Simulation summary

compound  case  theory  remark  removal energy (at the easiest site found, with any ligands taken from the surface) [eV]
initially bare α-Al2O3(1-102), after adsorbing 12.3 HF per nm²  removal of one surface atom as AlF3(g), 1.22 nm² cell  r2SCAN+rVV10  not checked against measurements; a rebuilt layer, which a real surface needn't reach; an upper bound  2.90
clean Al(100) surface after uptake of 6.3 I atoms/nm²  removal of one surface atom as AlI3(g), 1.27 nm^2 surface supercell  r2SCAN+rVV10  not checked against measurements; a rebuilt layer, which a real surface needn't reach; an upper bound  2.60
originally pristine α-quartz SiO$_{2}$(0001) siloxane surface that has adsorbed 2.8 HBr per square nanometer  removal of one surface atom as H2O(g), 1.44 nm^2 surface supercell  r2SCAN+rVV10  not checked against measurements; a rebuilt layer, which a real surface needn't reach; an upper bound  1.68
clean Nb(110) surface after uptake of 3.3 O atoms/nm²  removal of one surface atom as NbO2(g), 0.92 nm^2 surface supercell  RPBE//r2SCAN+rVV10  not checked against measurements; an upper bound  7.70
H/GaAs(110) with 3.0 H atoms nm⁻² adsorbed on the originally clean surface  removal of one surface atom as GaH3(g), 1.35 nm^2 surface supercell  HSE06//r2SCAN+rVV10  not checked against measurements; an upper bound  3.85
initially bare tetragonal SrTiO3(001), SrO-ended, after replacing 5.0 O per nm² by 2 Br each  removal of one surface atom as TiBr4(g), 1.21 nm² cell  rev-vdW-DF2//r2SCAN+rVV10  not checked against measurements; a rebuilt layer, which a real surface needn't reach; an upper bound  6.40
4H-SiC(0001):H (1 ML H on the top Si layer) after substitution of 9.2 H nm⁻² by I  removal of one surface atom as SiI3(g), 0.98 nm^2 surface supercell  rev-vdW-DF2//r2SCAN+rVV10  not checked against measurements; a rebuilt layer, which a real surface needn't reach; an upper bound; on the hexagonally stacked one of this polytype's two terraces  0.99
diamond(100)-(2×1), with one H on each dimer atom, after replacing 4.0 H per nm² by Cl  removal of one surface atom as CCl2(g), 1.01 nm^2 surface supercell  r2SCAN+rVV10  not checked against measurements; an upper bound  9.49
I/Si(100), coverage 6.8 I nm⁻², adsorbed on the clean p(2×2) buckled-dimer reconstruction  removal of one surface atom as SiI2(g), 1.18 nm^2 surface supercell  rev-vdW-DF2//r2SCAN+rVV10  not checked against measurements; an upper bound  4.49
initially bare rutile GeO$_{2}$(110) surface at HBr coverage of 2.8 nm⁻²  removal of one surface atom as H2O(g), 1.07 nm^2 surface supercell  RPBE//r2SCAN+rVV10  not checked against measurements; an upper bound; sensitive to the slab's thickness  1.94
initially bare W(110), after adsorbing 4.7 I per nm²  removal of one surface atom as WI4(g), 0.85 nm² cell  rev-vdW-DF2//r2SCAN+rVV10  not checked against measurements; an upper bound  11.59
H-terminated Ge(110) (one H per top Ge atom) with 0.7 H per nm² replaced by Br  removal of one surface atom as GeBr(g), 1.36 nm^2 surface supercell  HSE06//r2SCAN+rVV10  not checked against measurements; an upper bound  4.36